According to DFT (r2SCAN), tetragonal Bi1 O2 Y2 (I4/mmm, no. 139) has a mean atomic volume of 20.2 A^3/atom.

At the DFT (r2SCAN) level, trigonal C3 Mo1 Nb2 (P-3m1, no. 164) shows a bulk modulus K of 323 GPa.

At the DFT (r2SCAN) level, MnTi2O6 (Cmmm) shows a calculated band gap of 0.71 eV.

At the DFT (r2SCAN) level, tetragonal Cu2 Pd1 Rh1 Sb4 Sn8 (I4/mmm, no. 139) shows a mean atomic volume of 23.9 A^3/atom.

According to r2SCAN+U, Ni7Al2O10 (P-1) has a net spin moment of 0.00 μ_B/atom.

At the r2SCAN+U level, orthorhombic Mn2 O8 Sr1 (Fddd, no. 70) shows a ΔHf of -1.43 eV atom⁻¹.

At the DFT (r2SCAN) level, the (010) surface of Pt3Si (Cmcm) shows a specific surface energy of 1.70 J/m^2.

According to DFT (r2SCAN), tetragonal Nb1 Pd1 Ta10 (P4/mmm, no. 123) (element: Pd) has a surface energy of the most stable facet and termination of 1.89 J/m^2, a work function ϕ of the energetically favoured termination of the easiest-to-form crystal face of 4.11 eV and a top-view Pd coverage of the most stable facet of 96 %.

At the DFT (r2SCAN) level, monoclinic Ca1 Ge1 (P2_1/c, no. 14) shows a density of 3.81 g/cm3, a formation energy ΔEcp relative to the most competing phases of 72 meV/atom and an energy of cohesion of 3.67 eV atom⁻¹.

According to DFT (r2SCAN), hexagonal manganese monogermanide (MnGe) (P6_3/mmc, no. 194) has a ΔHf of -0.12 eV atom⁻¹.

At the HSEsol level, SrAg15CuCd7Ge8Se32 (P1) shows a net spin moment of 0.00 μ_B/atom.

According to DFT (r2SCAN), hexagonal Sn3 Th2 Y3(10-10) surface (P6_3/mcm, no. 193) has a specific surface energy of 1.09 J/m^2.

According to DFT (r2SCAN), trigonal C5 Hf6 Hg5 (P-3m1, no. 164) has a mean atomic volume of 17.2 A^3/atom.

At the DFT (r2SCAN) level, the (130) surface of KCuZrS3 (Cmcm) shows a specific surface energy of 0.41 J/m^2.

According to DFT (r2SCAN), triclinic F11 Nb1 O1 Sn3 (P1, no. 1) has a shear modulus μ of 10 GPa and an elastic modulus (E) of 26 GPa.

According to rev-vdW-DF2, monoclinic In1 N1 O4 (P2_1/c, no. 14) has a ΔHf of -0.86 eV atom⁻¹.